Calculated properties

α-cristobalite SiO2(101) slab bearing 4.9 single silanols (≡Si-OH) per square nanometer of surface, band of the torsion of OH bonded to Si (one mode per cell) at the reacting site after the step O-HfCl3* + N2H4 → O-HfCl2(NHNH2)* + HCl (earlier: HfCl4 binds at O-H and loses Cl as HCl), supercell cross-section 1.6 nm² by rev-vdW-DF2 (remark: not checked against measurements; the product may have lower forms) -> out-of-plane IR intensity per cell 3.0 km/mol
otherwise hydrogen-saturated 2×1 silicon (001) surface, band of the Si-H stretch of SiH bonded to Ge and two Si (one mode per cell) at the reacting site after the step GeH4(g) → GeH3* + H* (at the two atoms of one dimer (bare Si and bare Ge)), supercell cross-section 2.4 nm² by r²SCAN+rVV10 (remark: not checked against measurements; this method's intensities are noisy on Si and Ge, and weak ones by twofold or more; the product may have lower forms) -> out-of-plane IR intensity per cell 20 km/mol